Calculated properties

## an O vacancy with added Cl near the interface of amorphous SiO2 on amorphous InGaZnO4 (model 2), 1.2 Å into the amorphous InGaZnO4 from interface 1
r2SCAN results
remark: one site in one model; shallow levels aren't counted
only stable charge state within the gap of amorphous InGaZnO₄: 1 e